DFT results

| Crystal | Symmetry | System | Functional | Remark | Result |
|---|---|---|---|---|---|
| single gas-phase pair of neutral B and Zn atoms | - | lowest-lying state found, central collision (b = 0), energy in the centre-of-mass frame | scalar-relativistic r2SCAN | not checked against measurements | distance of closest approach (at 1000 eV) 0.3271 Å; distance of closest approach (at 3000 eV) 0.2006 Å |
| RhAl | Pm-3m | randomly placed Rh vacancies, 2.8 per 100 lattice sites, or 6% of the Rh sites, atoms at rest, averaged over directions | r2SCAN + Kubo-Greenwood on PBEsol geometries | not checked against measurements; the extrapolation to zero broadening is over 20% unsure | residual resistivity 33.0 μΩ cm; residual resistivity per defect concentration 12 μΩ cm per % of sites |